Compound	Symmetry	Case	Functional	Remark	Result
ordered V₂NbMo₀.₅W₀.₅Te₈	Amm2, No. 38	-	HSE06	-	theoretical band gap Eg 0.00 eV
BAl₆N₆Sb	R3m, No. 160	-	r²SCAN	-	average DOS within approximately ±0.4 eV of the Fermi level 0.069 states/eV per atom
CaPt₂GaPb	P4/nmm, No. 129	-	GGA-PBEsol	without LO-TO splitting	top zone-centre optical mode 205 cm⁻¹
Mg₂Ga₂Sn₃	P1̄, No. 2	on the lattice of In2Ga2Sn3	GGA-PBEsol	-	average nearest-neighbor distance 2.941 Å; mean bond length between the Mg site and its 9 nearest neighbours 3.171 Å
Fe2Co4Si3Ge	Pmm2	+2% uniaxial strain along [001]	r²SCAN	-	total magnetic moment per atom 0.63 μB/atom
vanadium aluminum carbide	R3̄m, No. 166	-	GGA-PBEsol	-	atomic volume 12.0 Å³ per atom
TaCoNiAl	F-43m	-	r²SCAN	doubtful: a missing or small moment may come from starting with too little spin, or none	bulk modulus B0 219 GPa
CaCuAsF	P4/nmm, No. 129	+1% uniaxial strain along [100]	HSE06	-	theoretical band gap Eg 0.00 eV